With scalar-relativistic MP2, we obtain for an isolated pair of neutral F and Zr atoms (lowest electronic state found, relative to the separate atoms) (remark: not checked against measurements) a pair interaction energy at an interatomic distance of 1.3 Å of 5.045 eV, a pair interaction energy at an interatomic distance of 1.4 Å of -0.214 eV, a pair interaction energy at an interatomic distance of 1.5 Å of -3.444 eV and a pair interaction energy at an interatomic distance of 1.6 Å of -5.284 eV.
Calculations on an isolated pair of neutral Li and Cl atoms (lowest electronic state found, relative to the separate atoms) with scalar-relativistic PBE0 (remark: not checked against measurements) yield a pair interaction energy at an interatomic distance of 1.2 Å of 6.396 eV, a pair interaction energy at an interatomic distance of 1.3 Å of 2.443 eV, a pair interaction energy at an interatomic distance of 1.4 Å of -0.275 eV and a pair interaction energy at an interatomic distance of 1.5 Å of -2.094 eV.